Computed values

LAK on r2SCAN geometries gives a Ga atom (neighbours O at 1.92, 1.96, 1.98 and 2.01 Å; nearest metal Ga at 2.91 Å; 2.07 Å from the defect) with the most spin in its sphere at an O vacancy holding one H (charge 0; as H on metal; the missing O was bonded to 2 Ga; nearest metals Ga at 1.7 Å, Ga at 2.1 Å, Ga at 2.7 Å, Zn at 2.8 Å and Zn at 3.1 Å) in amorphous multicomponent oxide with In, Ga and Zn cations in a mole ratio of 1:4:1 (remark: not checked against measurements; a learned potential made the glass; it may ionize in a larger cell; the isotropic part lacks core polarization; this form is never the stable one in HSE06) an isotropic ⁶⁹Ga hyperfine coupling of 1554 MHz, a principal ⁶⁹Ga hyperfine value (smallest in size) of 1498 MHz, a principal ⁶⁹Ga hyperfine value (middle in size) of 1499 MHz and a principal ⁶⁹Ga hyperfine value (largest in size) of 1666 MHz.

HSE06 on r2SCAN geometries predicts that a Ga atom (neighbours O at 1.88, 1.90 and 1.92 Å; nearest metal Ga at 2.81 Å; 1.78 Å from the defect) with the most spin in its sphere at an O vacancy with two H 3.0 Å away (charge +1; as H2; the missing O was bonded to 1 Ga and 2 Zn; the metals nearest to the vacant site are Ga at 1.8 Å, Zn at 2.6 Å, Zn at 2.8 Å, In at 3.1 Å and Ga at 3.7 Å) in a-InGaZnO4 (low density, 4.75 g/cc) (remark: not checked against measurements; a learned potential made the glass; the structure isn't a minimum in HSE06; this method's Ga and In couplings were 30 to 70% too small in two measured radicals; the isotropic part lacks core polarization; this form is never the stable one in HSE06) has an isotropic ⁶⁹Ga hyperfine coupling of 3034 MHz, a principal ⁶⁹Ga hyperfine value (smallest in size) of 2958 MHz, a principal ⁶⁹Ga hyperfine value (middle in size) of 2960 MHz and a principal ⁶⁹Ga hyperfine value (largest in size) of 3185 MHz.

DFT-r2SCAN gives a Ga atom (neighbours O at 1.86, 1.86, 1.97 and 2.01 Å; nearest metal Ga at 2.66 Å; 1.8 Å from the defect) at an O vacancy with one H 3.0 Å away (charge 0; as H on metal; the missing O was bonded to 3 Ga; the metals nearest to the vacant site are Ga at 1.2 Å, Ga at 1.8 Å, Ga at 2.5 Å, Ga at 3.1 Å and Ga at 3.2 Å) in amorphous Ga2O3 (remark: not checked against measurements; a learned potential made the glass; this method's Ga and In couplings were 30 to 70% too small in two measured radicals; the isotropic part lacks core polarization; this form is never the stable one in HSE06) an isotropic ⁶⁹Ga hyperfine coupling of 398 MHz, a principal ⁶⁹Ga hyperfine value (smallest in size) of 366 MHz, a principal ⁶⁹Ga hyperfine value (middle in size) of 373 MHz and a principal ⁶⁹Ga hyperfine value (largest in size) of 455 MHz.

LAK on r2SCAN geometries gives a Ga atom (neighbours O at 1.81, 1.86 and 1.89 Å; nearest metal Ga at 3.00 Å; 1.82 Å from the defect) with the most spin in its sphere at an O vacancy with one H 2.5 Å away (charge 0; as H on metal; the missing O was bonded to 1 In and 3 Ga; the metals nearest to the vacant site are Ga at 1.8 Å, Ga at 2.0 Å, Ga at 2.3 Å, In at 2.6 Å and Ga at 3.2 Å) in amorphous In-Ga oxide (In:Ga = 1:2) (remark: not checked against measurements; a learned potential made the glass; the isotropic part lacks core polarization; this form is never the stable one in HSE06) an isotropic ⁶⁹Ga hyperfine coupling of 2125 MHz, a principal ⁶⁹Ga hyperfine value (smallest in size) of 2048 MHz, a principal ⁶⁹Ga hyperfine value (middle in size) of 2050 MHz and a principal ⁶⁹Ga hyperfine value (largest in size) of 2276 MHz.

LAK on r2SCAN geometries gives a Ga atom (neighbours O at 1.84, 1.89 and 2.14 Å; H at 1.99 Å; nearest metal Zn at 2.73 Å; 1.87 Å from the defect) with the most spin in its sphere at an O vacancy holding one H (charge 0; as H on metal; the missing O was bonded to 2 Ga and 1 Zn; nearest metals Ga at 1.7 Å, Ga at 1.9 Å, Zn at 2.6 Å, Ga at 3.0 Å and Ga at 3.2 Å) in amorphous multicomponent oxide with In, Ga and Zn cations in a mole ratio of 1:2:1 (remark: not checked against measurements; a learned potential made the glass; it may ionize in a larger cell; the isotropic part lacks core polarization; this form is never the stable one in HSE06) an isotropic ⁶⁹Ga hyperfine coupling of 3713 MHz, a principal ⁶⁹Ga hyperfine value (smallest in size) of 3643 MHz, a principal ⁶⁹Ga hyperfine value (middle in size) of 3645 MHz and a principal ⁶⁹Ga hyperfine value (largest in size) of 3851 MHz.

HSE06 on r2SCAN geometries gives a Ga atom (neighbours O at 1.81, 1.81, 1.82 and 1.96 Å; nearest metal Ga at 3.10 Å; 3.5 Å from the defect) at an O vacancy with one H 3.0 Å away (charge 0; as H on metal; the missing O was bonded to 3 Ga; the metals nearest to the vacant site are Ga at 1.6 Å, Ga at 1.8 Å, Ga at 2.2 Å, Ga at 3.5 Å and Ga at 3.5 Å) in amorphous InGaO_x (In/Ga = 1/5) (remark: not checked against measurements; a learned potential made the glass; this method's Ga and In couplings were 30 to 70% too small in two measured radicals; the isotropic part lacks core polarization; this form is never the stable one in HSE06) an isotropic ⁶⁹Ga hyperfine coupling of 47.7 MHz, a principal ⁶⁹Ga hyperfine value (smallest in size) of 43.8 MHz, a principal ⁶⁹Ga hyperfine value (middle in size) of 44.1 MHz and a principal ⁶⁹Ga hyperfine value (largest in size) of 55.2 MHz.

HSE06 on r2SCAN geometries predicts that a Ga atom (neighbours O at 1.87, 1.89, 1.99, 2.04 and 2.09 Å; nearest metal Ga at 2.80 Å; 2.22 Å from the defect) at an O vacancy holding two H (charge +1; as two H on metals; the missing O was bonded to 2 Ga and 1 Zn; nearest metals Ga at 1.8 Å, Ga at 2.2 Å, Zn at 2.3 Å, Ga at 2.9 Å and Ga at 3.2 Å) in amorphous GaZnO_x (Ga/Zn = 5/1) (remark: a learned potential made the glass; the structure isn't a minimum in HSE06; this method's Ga and In couplings were 30 to 70% too small in two measured radicals; the isotropic part lacks core polarization; this form is never the stable one in HSE06) has an isotropic ⁶⁹Ga hyperfine coupling of -11.2 MHz, a principal ⁶⁹Ga hyperfine value (smallest in size) of -8.4 MHz, a principal ⁶⁹Ga hyperfine value (middle in size) of -12.1 MHz and a principal ⁶⁹Ga hyperfine value (largest in size) of -13.0 MHz.

DFT-r2SCAN predicts that a Ga atom (neighbours O at 1.78, 1.83 and 1.87 Å; nearest metal Ga at 3.00 Å; 1.4 Å from the defect) with the most spin in its sphere at an O vacancy with one H 3.9 Å away (charge 0; as H on metal; the missing O was bonded to 1 In and 2 Ga; the metals nearest to the vacant site are Ga at 1.4 Å, In at 2.2 Å, In at 2.5 Å, In at 2.6 Å and In at 3.6 Å) in amorphous InGaO_x (In/Ga = 3/1) (remark: not checked against measurements; a learned potential made the glass; this method's Ga and In couplings were 30 to 70% too small in two measured radicals; the isotropic part lacks core polarization; this form is never the stable one in HSE06) has an isotropic ⁶⁹Ga hyperfine coupling of 1104 MHz, a principal ⁶⁹Ga hyperfine value (smallest in size) of 1039 MHz, a principal ⁶⁹Ga hyperfine value (middle in size) of 1044 MHz and a principal ⁶⁹Ga hyperfine value (largest in size) of 1230 MHz.